Computed values

27.9In2O3–52.9ZnO–19.1Ga2O3 glass (mol%) was studied in DFT-r2SCAN (remark: a learned potential made the glass), where its zero-frequency dielectric constant equals 13.9. Within DFT-r2SCAN, Si0.59Sr0.33Ca0.08O0.651N0.626 glass (remark: a learned potential made the glass) is found to have a zero-frequency dielectric constant of 10.7. amorphous La38Al30Ge17Nb15 oxide was studied in r2SCAN with HSE06's shift (remark: a learned potential made the glass), where its calculated E_Tauc equals 4.81 eV and its n (λ = 633 nm) equals 1.945. Within r2SCAN+rVV10, 81.2ZnO–14.6SnO2–4.2Ga2O3 glass (mol%) (remark: a learned potential made the glass) is found to have a dens. of 5.898 g/cm³, an E of 108 GPa, an average cation coordination number of 4.52, an average bond distance of 1.997 angstrom and an E_form of -1.65 eV atom⁻¹. Within DFT-r2SCAN, amorphous Sn39Al24In19Si18 oxide (remark: a learned potential made the glass) is found to have a zero-frequency dielectric constant of 11.7. Within r2SCAN+rVV10, amorphous Ge41As26Se20S13 (remark: a learned potential made the glass) is found to have a dens. of 4.577 g/cm³, an E of 37.0 GPa, a mean coordination number of 3.09, an average bond distance of 2.442 angstrom and an E_form of -0.0469 eV atom⁻¹. Within a learned potential, Sb21Si11S38.8Te29.2 glass is found to have a dens. of 4.111 g/cm³, a total atom concentration of 31.58 atoms/nm³ and a mean coordination number of 2.629. Al0.5Si0.35La0.15O0.927N0.499 glass was studied in DFT-r2SCAN (remark: a learned potential made the glass), where its E_form equals -2.451 eV atom⁻¹. Ga28Sb27Te39Se6 glass was studied in r2SCAN with HSE06's shift (remark: a learned potential made the glass; this method failed a lab check: Tauc gap, between like materials), where its calculated E_Tauc equals 0.630 eV. Within r2SCAN+rVV10, Sb31As8S51Se10 glass (remark: a learned potential made the glass) is found to have a dens. of 4.105 g/cm³, an E of 19.1 GPa, an average bond distance of 2.481 angstrom and an E_form of -0.163 eV atom⁻¹. amorphous La31Al7Te62 oxide was studied in DFT-r2SCAN (remark: a learned potential made the glass), where its zero-frequency dielectric constant equals 17.2. amorphous Sb13Si11Se76 was studied in r2SCAN with HSE06's shift (remark: a learned potential made the glass; this method failed a lab check: Tauc gap, between like materials), where its calculated E_Tauc equals 1.48 eV. Within r2SCAN+rVV10, Si0.86Zr0.14O1.797N0.135 glass (remark: a learned potential made the glass) is found to have a dens. of 2.684 g/cm³, an E of 76.6 GPa, an average cation coordination number of 4.17, an average bond distance of 1.700 angstrom and an E_form of -2.87 eV atom⁻¹. Within a learned potential, 62.1SiO2–20.7Al2O3–17.2Y2O3 glass (mol%) is found to have a dens. of 3.209 g/cm³, a total atom concentration of 74.65 atoms/nm³ and an average cation coordination number of 4.728. Sb23Te77 glass was studied in r2SCAN+rVV10 (remark: a learned potential made the glass), where its dens. equals 5.877 g/cm³, its E equals 21.3 GPa, its mean coordination number equals 2.55, its average bond distance equals 2.906 angstrom and its E_form equals 0.0444 eV atom⁻¹. amorphous Ge44Se39Te17 was studied in DFT-r2SCAN (remark: a learned potential made the glass), where its zero-frequency dielectric constant equals 19.4. As35Te53S12 glass was studied in r2SCAN with HSE06's shift (remark: a learned potential made the glass), where its n (λ = 1550 nm) equals 4.117. 63.6SnO2–11In2O3–20.8GeO2–4.6Al2O3 glass (mol%) was studied in r2SCAN+rVV10 (remark: a learned potential made the glass), where its dens. equals 6.045 g/cm³, its E equals 120 GPa, its average cation coordination number equals 5.51, its average bond distance equals 2.030 angstrom and its E_form equals -1.84 eV atom⁻¹. Within r2SCAN with HSE06's shift, amorphous Sb52Te33S15 (remark: a learned potential made the glass; this method failed a lab check: Tauc gap, between like materials) is found to have a calculated E_Tauc of 0.569 eV. Within r2SCAN+rVV10, Si21Te79 glass (remark: a learned potential made the glass) is found to have a dens. of 4.901 g/cm³, an E of 17.5 GPa, a mean coordination number of 2.50, an average bond distance of 2.633 angstrom and an E_form of 0.0474 eV atom⁻¹. Within DFT-r2SCAN, non-crystalline Co71Si17B12 (remark: a learned potential made the glass) is found to have a dens. of 7.756 g/cm³, a mean coordination number of 12.0, an average bond distance of 2.437 angstrom and an E_form of -0.0878 eV atom⁻¹. amorphous W39Ta35Si26 was studied in DFT-r2SCAN (remark: a learned potential made the glass), where its dens. equals 14.64 g/cm³, its mean coordination number equals 12.3, its average bond distance equals 2.855 angstrom and its E_form equals -0.0343 eV atom⁻¹. Within r2SCAN+rVV10, Si0.61Al0.15Zr0.13B0.11O0.84N0.687 glass (remark: a learned potential made the glass) is found to have a dens. of 3.146 g/cm³, an E of 138 GPa, an average cation coordination number of 4.16, an average bond distance of 1.776 angstrom and an E_form of -2.11 eV atom⁻¹. Within DFT-HSE06, amorphous Ge23As19Te58 (remark: a learned potential made the glass) is found to have a calculated gap without tail states of 1.37 eV.